Simulation summary

Crystal & System & Theory & Remark & Result \\
\hline
(001) BaTiO$_3$/BaZrO$_3$ perovskite SL & 2 and 2 cation planes in turn, stress-free, space group Pnc2, pseudocubic axes a ≤ b & LDA & not checked against measurements & average polar displacement of Ti along a 0.150 Å; b component of the average Ti polar displacement 0.150 Å; average polar displacement of Ti along c 0.000 Å \\
a (001) superlattice of perovskite SrTiO3 and SrZrO3 & 3 and 1 cation planes in turn, stress-free, space group Pc, pseudocubic axes a ≤ b & LDA & not checked against measurements; its symmetry isn't settled; omits the quantum motion that keeps real SrTiO3 non-polar & average polar displacement of Ti along a 0.060 Å; b component of the average Ti polar displacement 0.060 Å; average polar displacement of Ti along c 0.006 Å \\
a (001) superlattice of perovskite SrTiO3 and LaScO3 & 1 and 1 cation planes in turn, stress-free, space group Pc, pseudocubic axes a ≤ b & LDA & not checked against measurements; omits the quantum motion that keeps real SrTiO3 non-polar & average polar displacement of Ti along a 0.091 Å; b component of the average Ti polar displacement 0.091 Å; average polar displacement of Ti along c 0.014 Å \\
perovskite CaTiO3 with 2 Nd for Ca and 2 Al for Ti in 8 formula units & one quasi-random cell, stress-free, space group Pm, pseudocubic axes a ≤ b ≤ c & r²SCAN+rVV10 & not checked against measurements; the perovskite cell's tilts and polarity may come from its cation order; includes local shifts around the defects & average polar displacement of Ti along a 0.000 Å; b component of the average Ti polar displacement 0.019 Å; average polar displacement of Ti along c 0.007 Å \\
Ruddlesden-Popper Sr$_4$Ti$_3$O$_{10}$ with 2 Sr replaced by La and 2 Ti replaced by Sc per 2 formula units & lowest-energy configuration found, zero stress, SG P1, ideal RP-cell axes a ≤ b & LDA & not checked against measurements; the Ruddlesden-Popper cell can't hold tilts that may lower it; includes local shifts around the defects & average polar displacement of Ti along a 0.007 Å; b component of the average Ti polar displacement 0.009 Å; average polar displacement of Ti along c 0.025 Å; polarization P from ionic displacements and formal charges 0.5 μC/cm² \\
Ruddlesden-Popper Sr$_5$Ti$_4$O$_{13}$ with 1 Ti replaced by Zr per 2 formula units & zero-stress geometry, space group P1, axes taken from the ideal Ruddlesden-Popper cell, a ≤ b & PBEsol & not checked against measurements; functionals disagree on whether it's polar; includes local shifts around the defects & average polar displacement of Ti along a 0.015 Å; b component of the average Ti polar displacement 0.015 Å; average polar displacement of Ti along c 0.004 Å \\
Ruddlesden-Popper Ba4Ti3O10 & (001) film at 0% biaxial strain, space group Fmm2, the ideal Ruddlesden-Popper cell's axes a ≤ b & r²SCAN+rVV10 & not checked against measurements & average polar displacement of Ti along a 0.101 Å; b component of the average Ti polar displacement 0.101 Å; average polar displacement of Ti along c 0.000 Å \\
rutile TiO2 with 1 Ga for Ti and 1 P for Ti in 16 formula units & lowest arrangement found, stress-free, space group P1, the ideal rutile cell's axes a ≤ b & LDA & not checked against measurements; the rutile cell can't hold a distortion that may lower it; undoped rutile TiO2 comes out much too soft; includes local shifts around the defects & average polar displacement of Ti along a 0.001 Å; b component of the average Ti polar displacement 0.021 Å; average polar displacement of Ti along c 0.025 Å \\
rutile TiO2 with 2 W for Ti and 1 Ti vacancy in 16 formula units & lowest arrangement found, stress-free, space group Fmm2, the ideal rutile cell's axes a ≤ b & PBEsol & not checked against measurements; functionals disagree on whether it's polar; undoped rutile TiO2 comes out much too soft; includes local shifts around the defects & average polar displacement of Ti along a 0.000 Å; b component of the average Ti polar displacement 0.000 Å; average polar displacement of Ti along c 0.026 Å \\